DFT results

crystal & system & functional & remark & result \\
\hline
amorphous In-Ga-O with In:Ga = 3:1 & O atom (bonded to 3 In; 2.68 Å from the defect) at an O vacancy (charge +2; the missing O was bonded to 3 In; nearest metals In at 2.2 Å, In at 2.3 Å, In at 2.3 Å, In at 3.6 Å and In at 3.6 Å) & LAK on r2SCAN geometries & such values missed their lab check; a learned potential made the glass & C_Q(¹⁷O) 5.38 MHz \\
amorphous oxide with a metal composition of In:Ga:Zn = 2:1:2 & O atom (bonded to 3 In and 1 Ga at 2.09 to 2.27 Å), undefected host, quenched structure no. 1 & r²SCAN & such values missed their lab check; a learned potential made the glass & C_Q(¹⁷O) 3.88 MHz; asymmetry parameter η of the electric field gradient tensor 0.28 \\
low-density amorphous structure of InGaZnO4 at 5.24 grams per cubic centimetre & O atom (bonded to 2 In and 1 Ga; 3.82 Å from the defect) at interstitial H (charge -1; as a hydroxyl; nearest metals Zn at 2.3 Å, Zn at 2.6 Å, In at 2.9 Å, In at 3.0 Å and In at 3.3 Å) & r²SCAN & such values missed their lab check; a learned potential made the glass; metals trap two of the electrons, and in HSE06 such forms are almost never as stable as charge +1 & C_Q(¹⁷O) 4.25 MHz; asymmetry parameter η of the electric field gradient tensor 0.67 \\
amorphous oxide with a metal composition of In:Ga:Zn = 4:1:1 & O atom (bonded to 2 In and 2 Zn; 3.72 Å from the defect) at interstitial H (charge +1; as a hydroxyl; nearest metals In at 2.6 Å, Zn at 2.6 Å, In at 2.7 Å, In at 2.8 Å and Ga at 3.2 Å) & r²SCAN & such values missed their lab check; a learned potential made the glass & C_Q(¹⁷O) -2.01 MHz; asymmetry parameter η of the electric field gradient tensor 0.76 \\
amorphous In-Zn oxide (In:Zn = 1:1) & O atom (bonded to 2 In and 2 Zn; 3.37 Å from the defect) at an O vacancy (charge +2; the missing O was bonded to 2 In and 1 Zn; nearest metals In at 2.0 Å, In at 2.1 Å, Zn at 2.8 Å, Zn at 3.3 Å and Zn at 3.5 Å) & HSE06 on r2SCAN geometries & such values missed their lab check; a learned potential made the glass; the sign means little, as η is near 1 & C_Q(¹⁷O) -2.70 MHz \\
amorphous Ga-Zn oxide (Ga:Zn = 2:1) & O atom (bonded to 2 Ga and 2 Zn at 1.88 to 2.23 Å), defect-free, quenched sample 1 & r2SCAN with semicore states & such values missed their lab check; a learned potential made the glass & C_Q(¹⁷O) -2.96 MHz \\
amorphous oxide with a metal composition of In:Ga:Zn = 5:1:3 & O atom (bonded to 3 In and 1 Zn; 2.72 Å from the defect) at an O vacancy (charge 0; the missing O was bonded to 2 In, 1 Ga and 1 Zn; nearest metals In at 1.6 Å, In at 2.0 Å, Zn at 2.5 Å, Ga at 2.8 Å and Zn at 3.6 Å) & LAK on r2SCAN geometries & such values missed their lab check; a learned potential made the glass & C_Q(¹⁷O) -2.18 MHz \\
amorphous oxide with a metal composition of In:Ga:Zn = 1:3:6 & O atom (bonded to 1 In, 1 Ga and 1 Zn; 2.78 Å from the defect) at an O vacancy holding one H (charge +1; as H on metal; the missing O was bonded to 1 In, 1 Ga and 1 Zn; nearest metals Ga at 2.0 Å, Zn at 2.3 Å, In at 2.7 Å, Zn at 3.3 Å and Zn at 3.5 Å) & r²SCAN & such values missed their lab check; a learned potential made the glass; includes a lasting rearrangement of the glass; the sign means little, as η is near 1 & C_Q(¹⁷O) 3.84 MHz; asymmetry parameter η of the electric field gradient tensor 0.94 \\